Relaxed structures from a DFT study of In on Ga's site at the P core of the perfect 60° dislocation in GaP (F-43m)

They can include metastable forms and reference structures, such as a clean host or a free molecule. Learned potentials proposed many of the starting structures, and made any amorphous part.

The defect in the dipole's cell (Ga287InP288), relaxed in r2SCAN:
576
Lattice="18.2202 -18.9769 -0.8794 21.7806 18.9769 0.4988 0 0 15.4207" pbc="T T T"
P 23.851 -0.413 -0.228
P 22.125 -3.563 0
Ga 17.621 -2.766 -0.014
Ga 24.34 -2.756 0.004
P 20.07 -6.721 0.144
Ga 22.287 -5.932 0.124
P 15.47 -3.604 0.068
P 19.854 -16.21 0.193
Ga 15.506 -15.418 0.247
Ga 22.144 -15.413 0.191
P 22.301 -13.039 0.218
Ga 24.574 -12.277 0.234
Ga 17.869 -12.25 0.246
P 17.909 -9.888 0.246
P 24.623 -9.879 0.213
Ga 20.125 -9.088 0.203
P 26.881 -6.648 0.189
Ga 15.64 -5.952 0.203
P 29.166 -3.292 0.175
P 15.654 -13.06 0.304
Ga 26.877 -9.073 0.251
Ga 29.133 -5.757 0.253
P 10.599 -0.447 0.252
Ga 13.528 -9.118 0.361
P 13.473 -6.789 0.363
In 11.227 -2.851 0.404
P 11.33 -9.892 0.485
Ga 31.62 -2.632 0.47
Ga 9.094 -6.134 0.597
P 38.889 -0.42 0.637
P 6.873 -6.794 0.698
P 8.993 -3.855 0.739
P 32.246 -0.31 0.706
Ga 34.559 0.427 0.667
Ga 4.974 -2.752 0.847
P 35.063 2.76 0.806
Ga 33.122 6.773 0.925
P 5.508 -0.434 1.041
Ga 7.852 0.306 1.049
Ga 1.169 0.422 1.013
Ga 30.907 3.815 0.965
P 30.897 6.111 1.023
P 8.486 2.636 1.106
P 28.749 3.009 1.118
Ga 28.661 9.874 1.126
Ga 10.912 3.316 1.222
P 10.882 5.776 1.208
Ga 26.495 6.805 1.198
P 13.133 9.087 1.232
P 26.456 9.127 1.218
P 24.335 5.949 1.307
Ga 13.126 6.662 1.28
P 19.873 9.08 1.33
Ga 15.388 9.879 1.303
Ga 22.088 9.885 1.307
P 22.143 12.246 1.337
P 15.449 12.271 1.309
Ga 24.359 13.065 1.299
P 15.622 2.729 1.406
Ga 17.837 3.544 1.437
Ga 24.462 3.6 1.364
P 17.695 5.916 1.357
Ga 19.911 6.713 1.355
Ga 17.72 13.036 1.352
P 17.913 15.405 1.413
P 24.526 15.421 1.378
Ga 20.199 16.214 1.422
P 13.852 -0.515 1.481
P 22.314 2.752 1.451
Ga 16.005 0.368 1.585
P 20.527 -0.421 1.675
P 27.162 -0.337 1.7
Ga 22.695 0.406 1.66
P 18.764 -3.572 1.934
Ga 20.95 -2.768 1.898
P 25.576 -3.511 1.975
Ga 14.374 -2.809 1.997
Ga 27.83 -2.654 2.03
Ga 29.071 0.874 1.959
Ga 18.789 -15.406 2.128
Ga 21.196 -12.246 2.146
P 21.245 -9.874 2.133
Ga 23.485 -9.089 2.13
P 16.749 -6.742 2.131
P 23.45 -6.706 2.067
Ga 18.939 -5.932 2.064
Ga 25.686 -5.895 2.093
P 16.542 -16.233 2.162
P 18.955 -13.042 2.166
Ga 14.601 -12.241 2.245
P 27.998 -9.916 2.197
Ga 16.812 -9.094 2.179
P 30.266 -6.614 2.211
P 14.617 -9.902 2.274
Ga 12.387 -6.065 2.329
Ga 10.227 -9.155 2.436
Ga 32.554 -5.884 2.352
P 12.324 -3.76 2.421
P 32.711 -3.495 2.404
P 10.202 -6.85 2.495
Ga 35.059 -2.751 2.466
Ga 5.837 -5.97 2.65
P 35.57 -0.416 2.583
Ga 37.858 0.403 2.573
Ga 8.102 -2.969 2.709
Ga 31.36 0.695 2.675
P 5.897 -3.633 2.764
Ga 34.102 3.646 2.753
P 34.176 5.973 2.832
P 2.199 -0.4 2.935
P 31.899 2.966 2.862
P 8.744 -0.707 3.003
Ga 4.492 0.41 2.966
P 5.01 2.749 2.996
Ga 7.362 3.477 3.028
P 7.466 5.875 3.049
Ga 29.804 6.838 2.975
P 29.772 9.145 3.032
Ga 27.65 3.764 3.067
P 27.608 6.074 3.109
Ga 9.752 6.627 3.116
Ga 12.008 9.926 3.139
P 12.17 2.609 3.19
P 14.302 5.887 3.229
Ga 23.228 6.738 3.239
P 16.518 9.08 3.238
P 23.182 9.091 3.228
Ga 25.375 9.911 3.162
P 25.407 12.251 3.212
Ga 12.614 0.238 3.305
P 25.572 2.806 3.298
Ga 14.406 3.495 3.293
P 21.037 5.923 3.287
Ga 16.541 6.696 3.272
Ga 18.757 9.868 3.258
P 18.821 12.239 3.277
Ga 21.062 13.042 3.274
P 21.254 15.405 3.339
Ga 23.501 16.238 3.321
P 19.002 2.75 3.388
Ga 21.188 3.561 3.364
P 17.193 -0.428 3.561
P 23.852 -0.413 3.628
Ga 19.366 0.396 3.563
Ga 25.982 0.481 3.582
Ga 17.641 -2.765 3.848
P 15.5 -3.606 3.936
P 22.126 -3.563 3.855
Ga 24.34 -2.756 3.859
P 19.854 -16.211 4.047
Ga 22.143 -15.412 4.046
P 20.071 -6.722 3.999
P 26.881 -6.649 4.044
Ga 22.288 -5.932 3.979
P 29.167 -3.292 4.03
Ga 15.506 -15.419 4.102
P 22.301 -13.039 4.073
Ga 17.869 -12.25 4.101
Ga 24.573 -12.277 4.089
P 17.909 -9.889 4.101
P 24.623 -9.879 4.067
Ga 20.125 -9.089 4.058
Ga 26.877 -9.073 4.106
Ga 15.643 -5.956 4.061
Ga 29.133 -5.757 4.108
P 10.653 -0.661 4.111
P 15.654 -13.061 4.159
Ga 13.535 -9.136 4.225
P 13.485 -6.815 4.236
P 11.331 -9.895 4.341
Ga 11.178 -2.927 4.285
Ga 31.62 -2.632 4.325
Ga 9.105 -6.131 4.45
P 38.888 -0.421 4.492
Ga 34.558 0.427 4.522
P 6.882 -6.783 4.552
P 9.087 -3.843 4.578
P 32.245 -0.31 4.56
Ga 4.958 -2.748 4.713
P 35.062 2.76 4.661
Ga 30.907 3.814 4.821
Ga 33.121 6.77 4.781
P 5.511 -0.431 4.896
Ga 7.861 0.301 4.905
Ga 1.169 0.422 4.868
P 30.896 6.109 4.879
P 8.486 2.633 4.961
P 28.749 3.008 4.974
Ga 28.667 9.881 4.981
Ga 10.909 3.317 5.081
P 10.88 5.774 5.063
Ga 13.125 6.658 5.134
Ga 26.498 6.809 5.053
P 13.132 9.085 5.086
P 26.461 9.132 5.073
Ga 24.463 3.602 5.22
P 17.693 5.914 5.212
P 24.337 5.951 5.163
Ga 19.91 6.712 5.21
P 19.872 9.079 5.186
Ga 15.387 9.876 5.158
Ga 22.087 9.885 5.163
P 22.141 12.246 5.193
P 15.449 12.27 5.164
Ga 17.719 13.035 5.207
Ga 24.356 13.065 5.156
P 24.515 15.421 5.24
P 13.86 -0.516 5.342
P 15.621 2.726 5.261
P 22.315 2.753 5.306
Ga 17.835 3.543 5.291
P 17.912 15.404 5.268
Ga 20.198 16.213 5.277
Ga 16.01 0.367 5.441
P 20.528 -0.421 5.529
Ga 22.696 0.407 5.515
P 27.162 -0.337 5.555
P 18.775 -3.573 5.795
P 25.578 -3.51 5.83
Ga 14.35 -2.812 5.83
Ga 20.957 -2.768 5.757
Ga 29.071 0.873 5.816
P 23.451 -6.706 5.922
Ga 18.943 -5.933 5.92
Ga 25.687 -5.895 5.947
Ga 27.831 -2.653 5.885
P 16.542 -16.234 6.016
Ga 18.788 -15.406 5.982
P 18.955 -13.042 6.021
Ga 21.195 -12.245 6
P 21.246 -9.874 5.988
Ga 16.815 -9.096 6.035
Ga 23.485 -9.088 5.985
P 16.754 -6.744 5.987
Ga 14.604 -12.249 6.104
P 14.623 -9.912 6.136
P 27.997 -9.916 6.052
P 30.265 -6.615 6.066
Ga 12.375 -6.035 6.166
Ga 32.554 -5.884 6.206
P 12.261 -3.716 6.17
Ga 10.229 -9.156 6.291
P 32.711 -3.496 6.259
Ga 35.058 -2.752 6.321
P 10.202 -6.852 6.351
P 35.569 -0.416 6.438
Ga 37.857 0.402 6.428
Ga 5.841 -5.967 6.504
Ga 8.134 -2.97 6.543
Ga 31.361 0.694 6.531
P 5.922 -3.63 6.608
Ga 34.102 3.644 6.608
P 31.899 2.966 6.718
P 34.177 5.972 6.688
P 2.199 -0.399 6.79
Ga 4.493 0.413 6.82
Ga 29.805 6.839 6.829
P 8.758 -0.704 6.855
P 5.01 2.752 6.851
Ga 7.363 3.476 6.884
Ga 27.651 3.766 6.922
P 7.466 5.874 6.903
P 29.774 9.147 6.887
P 12.17 2.61 7.045
P 27.609 6.076 6.964
Ga 9.751 6.627 6.971
Ga 12.008 9.925 6.994
Ga 25.377 9.913 7.017
Ga 14.407 3.494 7.149
P 14.302 5.886 7.084
P 21.038 5.923 7.142
Ga 16.54 6.696 7.127
Ga 23.228 6.739 7.094
P 16.517 9.079 7.094
P 23.184 9.093 7.083
Ga 18.757 9.868 7.114
P 18.82 12.239 7.132
P 25.41 12.253 7.066
Ga 21.06 13.042 7.13
Ga 12.617 0.238 7.161
P 19.001 2.75 7.242
P 25.573 2.807 7.153
Ga 21.188 3.562 7.219
P 21.25 15.405 7.197
Ga 23.495 16.24 7.181
P 17.194 -0.427 7.417
Ga 19.368 0.395 7.418
Ga 25.982 0.482 7.437
P 23.853 -0.413 7.482
P 22.133 -3.563 7.711
Ga 17.626 -2.767 7.693
Ga 24.345 -2.755 7.715
Ga 22.29 -5.932 7.835
P 15.478 -3.608 7.773
P 19.854 -16.209 7.903
Ga 22.143 -15.41 7.901
P 22.3 -13.037 7.928
Ga 24.573 -12.275 7.943
P 24.623 -9.878 7.922
Ga 20.127 -9.089 7.914
P 20.074 -6.723 7.855
P 26.881 -6.648 7.899
Ga 15.641 -5.955 7.912
P 29.167 -3.292 7.885
Ga 15.507 -15.423 7.958
P 15.656 -13.066 8.016
Ga 17.87 -12.252 7.956
P 17.912 -9.891 7.957
Ga 26.877 -9.072 7.961
Ga 29.133 -5.756 7.963
P 10.659 -0.658 7.974
Ga 13.531 -9.125 8.072
P 13.477 -6.798 8.073
Ga 11.182 -2.927 8.1
P 11.331 -9.895 8.196
Ga 31.62 -2.633 8.18
Ga 9.106 -6.126 8.305
P 38.886 -0.42 8.347
P 6.883 -6.781 8.408
P 9.091 -3.838 8.431
P 32.246 -0.311 8.416
Ga 34.559 0.426 8.377
P 35.063 2.759 8.517
Ga 4.974 -2.748 8.559
Ga 33.122 6.77 8.636
P 5.514 -0.429 8.748
Ga 1.166 0.423 8.721
Ga 30.907 3.815 8.676
P 30.897 6.11 8.734
Ga 7.865 0.3 8.755
P 8.488 2.633 8.816
P 28.749 3.009 8.829
Ga 28.668 9.883 8.836
Ga 10.91 3.318 8.935
P 10.88 5.776 8.918
Ga 26.499 6.81 8.909
P 13.132 9.085 8.941
P 26.462 9.133 8.928
P 24.338 5.952 9.018
Ga 13.125 6.659 8.989
P 19.873 9.08 9.041
Ga 15.387 9.877 9.013
Ga 22.089 9.886 9.018
P 22.143 12.247 9.048
P 15.448 12.27 9.019
Ga 24.359 13.067 9.01
P 15.623 2.728 9.116
Ga 17.837 3.544 9.146
Ga 24.464 3.603 9.075
P 17.694 5.915 9.067
Ga 19.911 6.713 9.065
Ga 17.719 13.035 9.063
P 17.91 15.404 9.124
P 24.526 15.422 9.09
Ga 20.194 16.214 9.133
P 13.863 -0.512 9.199
P 22.316 2.754 9.16
Ga 16.013 0.37 9.298
P 20.53 -0.421 9.384
P 27.162 -0.336 9.41
Ga 22.697 0.408 9.369
P 18.773 -3.573 9.637
Ga 20.956 -2.767 9.606
P 25.578 -3.51 9.687
Ga 14.354 -2.809 9.678
Ga 27.831 -2.653 9.741
Ga 29.071 0.874 9.67
Ga 18.789 -15.406 9.839
P 21.246 -9.874 9.844
Ga 23.486 -9.088 9.841
P 16.753 -6.745 9.838
P 23.451 -6.706 9.779
Ga 18.942 -5.933 9.773
Ga 25.687 -5.895 9.803
P 16.542 -16.234 9.874
P 18.956 -13.042 9.877
Ga 21.196 -12.245 9.857
P 27.998 -9.913 9.906
Ga 16.815 -9.096 9.888
P 30.265 -6.613 9.921
Ga 14.603 -12.246 9.955
P 14.621 -9.908 9.982
Ga 12.376 -6.038 10.014
P 12.266 -3.719 9.983
Ga 10.229 -9.155 10.145
Ga 32.554 -5.884 10.062
P 32.711 -3.495 10.115
P 10.203 -6.851 10.204
Ga 35.057 -2.751 10.177
P 35.569 -0.416 10.294
Ga 37.858 0.402 10.285
Ga 5.842 -5.966 10.359
Ga 8.137 -2.966 10.399
Ga 31.361 0.694 10.386
P 5.926 -3.629 10.461
Ga 34.102 3.645 10.463
P 34.177 5.973 10.543
P 2.196 -0.398 10.642
P 31.899 2.966 10.573
P 8.753 -0.697 10.713
Ga 4.487 0.415 10.669
P 5.01 2.753 10.705
Ga 7.363 3.482 10.736
Ga 29.805 6.84 10.684
P 29.775 9.148 10.742
Ga 27.651 3.766 10.778
P 7.466 5.879 10.756
P 27.609 6.076 10.82
Ga 9.751 6.631 10.825
Ga 12.008 9.927 10.849
P 12.172 2.613 10.9
P 14.304 5.889 10.939
Ga 23.229 6.74 10.949
P 16.518 9.081 10.949
P 23.185 9.094 10.938
Ga 25.378 9.914 10.871
P 25.411 12.254 10.921
Ga 12.614 0.241 11.015
P 25.573 2.807 11.008
Ga 14.408 3.497 11.004
P 21.039 5.924 10.997
Ga 16.542 6.698 10.982
Ga 18.758 9.869 10.968
P 18.821 12.239 10.987
Ga 21.061 13.043 10.984
P 21.251 15.405 11.049
Ga 23.497 16.24 11.029
P 19.004 2.752 11.097
Ga 21.19 3.563 11.073
P 17.198 -0.424 11.271
P 23.852 -0.412 11.338
Ga 19.371 0.398 11.272
Ga 25.982 0.482 11.292
Ga 17.641 -2.764 11.54
P 15.499 -3.608 11.61
P 22.125 -3.563 11.566
Ga 24.34 -2.755 11.571
P 20.071 -6.722 11.71
Ga 22.288 -5.932 11.69
P 29.167 -3.292 11.741
P 19.855 -16.21 11.758
Ga 15.506 -15.419 11.813
Ga 22.144 -15.412 11.757
P 22.301 -13.039 11.784
Ga 24.574 -12.276 11.8
Ga 17.869 -12.25 11.812
P 17.91 -9.888 11.812
P 24.624 -9.879 11.778
Ga 20.125 -9.088 11.769
Ga 26.878 -9.073 11.817
P 26.881 -6.648 11.755
Ga 15.644 -5.956 11.765
Ga 29.133 -5.756 11.819
P 10.658 -0.662 11.827
P 15.654 -13.06 11.871
Ga 13.533 -9.13 11.922
P 13.481 -6.806 11.918
Ga 11.188 -2.929 11.91
Ga 31.619 -2.632 12.035
P 11.33 -9.893 12.051
Ga 9.106 -6.125 12.158
P 38.889 -0.421 12.203
Ga 34.558 0.427 12.233
P 6.884 -6.78 12.263
P 9.1 -3.837 12.285
P 32.245 -0.31 12.271
Ga 4.965 -2.748 12.407
P 35.063 2.76 12.372
Ga 30.907 3.815 12.531
Ga 33.122 6.772 12.491
P 5.5 -0.427 12.598
Ga 7.835 0.319 12.598
Ga 1.169 0.422 12.578
P 30.897 6.11 12.589
P 8.487 2.643 12.668
P 28.749 3.008 12.684
Ga 28.668 9.884 12.692
Ga 10.914 3.331 12.788
P 10.881 5.783 12.772
Ga 13.128 6.664 12.844
Ga 26.498 6.81 12.764
P 13.133 9.089 12.796
P 26.462 9.134 12.784
Ga 24.463 3.602 12.93
P 17.696 5.918 12.923
P 24.338 5.952 12.873
Ga 19.913 6.715 12.92
P 19.874 9.081 12.896
Ga 15.388 9.879 12.868
Ga 22.089 9.886 12.873
P 22.143 12.247 12.902
P 15.449 12.272 12.874
Ga 17.72 13.036 12.918
Ga 24.358 13.066 12.865
P 24.52 15.422 12.941
P 13.869 -0.512 13.047
P 15.627 2.734 12.971
P 22.315 2.754 13.016
Ga 17.84 3.547 13
P 17.913 15.405 12.979
Ga 20.198 16.214 12.987
P 20.528 -0.42 13.24
Ga 16.016 0.376 13.152
Ga 22.696 0.407 13.225
P 27.162 -0.337 13.266
P 18.762 -3.571 13.499
P 25.576 -3.511 13.541
Ga 14.393 -2.808 13.513
Ga 20.949 -2.768 13.465
Ga 29.071 0.874 13.527
P 23.45 -6.706 13.633
Ga 18.939 -5.931 13.629
Ga 27.829 -2.653 13.596
P 16.542 -16.233 13.728
Ga 18.789 -15.406 13.693
P 18.955 -13.042 13.732
Ga 21.196 -12.246 13.712
P 21.246 -9.874 13.699
Ga 16.812 -9.094 13.744
Ga 23.486 -9.089 13.696
P 16.749 -6.741 13.696
Ga 25.686 -5.895 13.659
Ga 14.601 -12.241 13.812
P 14.617 -9.901 13.84
P 27.998 -9.914 13.762
P 30.266 -6.614 13.776
P 12.321 -3.737 13.752
Ga 12.382 -6.049 13.859
Ga 32.555 -5.883 13.917
Ga 10.228 -9.15 14.002
P 32.712 -3.495 13.97
Ga 35.059 -2.751 14.032
P 10.201 -6.843 14.062
P 35.57 -0.416 14.149
Ga 37.859 0.403 14.139
Ga 5.843 -5.963 14.215
Ga 8.13 -2.955 14.244
Ga 31.361 0.695 14.242
P 5.918 -3.624 14.306
Ga 34.102 3.646 14.319
P 31.899 2.967 14.428
P 34.177 5.974 14.398
P 8.726 -0.671 14.542
P 2.2 -0.399 14.5
Ga 4.492 0.412 14.531
Ga 29.805 6.84 14.539
P 5.011 2.75 14.562
Ga 7.363 3.478 14.593
Ga 27.65 3.765 14.632
P 7.467 5.876 14.614
P 29.774 9.147 14.597
P 12.192 2.648 14.747
P 27.609 6.075 14.675
Ga 9.752 6.629 14.683
Ga 12.008 9.927 14.705
Ga 25.377 9.914 14.727
Ga 12.623 0.278 14.843
P 14.31 5.903 14.794
Ga 16.547 6.705 14.837
Ga 23.228 6.739 14.804
P 16.521 9.086 14.804
P 23.184 9.093 14.793
Ga 18.76 9.872 14.824
P 18.822 12.241 14.842
P 25.411 12.254 14.776
Ga 21.063 13.043 14.84
P 25.572 2.806 14.863
Ga 14.422 3.517 14.858
Ga 21.188 3.562 14.929
P 21.038 5.924 14.852
P 21.254 15.406 14.905
Ga 23.501 16.239 14.887
P 19.002 2.751 14.953
P 17.193 -0.425 15.128
Ga 19.367 0.396 15.129
Ga 25.981 0.482 15.147
